Q: What does r²SCAN give for the La–Si antisite pair in La4 O7 Se3 Si2 (I4_1/amd) (charge: 0) (remark: ends as another defect, in which an exchanged atom lies far from the site that it was given)?
A: The energy cost of swapping two nearby atoms is 5.48 eV.

Q: What does r2SCAN+rVV10 give for the Cu2 Mg1 Si1 Te4 (110) surface (I-42m) (outermost layer half a layer of Cu, subsurface Te)?
A: The surface formation energy is 0.68 J m⁻².

Task: estimate the r2SCAN+rVV10 result for the Ag3 Se2 Ta1 Te2 (100) surface (Cmm2) (outermost layer Te, subsurface half a layer of Ag and AgTaSe2).
Answer: surface formation energy 0.36 J m⁻²

Task: estimate the r²SCAN result for a dilute solid solution of calcium in In3 Ir2 Ni1 Y3 (P-62m) (remark: it replaces Y; with a chemical potential of -1.4 eV for the replaced atom).
Answer: E_sol relative to the pure solute element -0.46 eV

Task: estimate the r²SCAN result for a neutral Co-site vacancy in Co9 Si2 Y1 (I4_1/amd) (32i site at (0.12, 0.04, 0.19), Co-rich conditions).
Answer: unrelaxed defect formation energy 1.55 eV and ΔM_tot -0.5 μB

Q: What does HSE give for the (110) facet of zinc(II) oxide (ZnO) (F-43m) (outermost layer ZnO, subsurface ZnO, from the bulk band edges)?
A: The E_vac − E_VBM is 6.96 eV.
Experimentally, ZnO (P63mc) has an ionisation energy of 7.47 eV.

Q: What does r2SCAN+rVV10 give for the Cd1 Se1 Te1 Zn1 (11-20) surface (R3m) (outermost layer Cd1 Se1 Te1 Zn1, subsurface Cd1 Se1 Te1 Zn1, from the bulk band edges)?
A: The E_vac − E_VBM is 5.57 eV.

Q: What does HSE give for a Na-on-Er antisite in Er1 Na1 O2 (C2/c) (on the 4e position, fractional coordinates 0, 0.31, 0.25) (remark: further charges may be stable; 4f levels left out)?
A: The double acceptor level (−/2−) above E_v is 1.03 eV and the double acceptor level (−/2−) below E_c is 4.84 eV.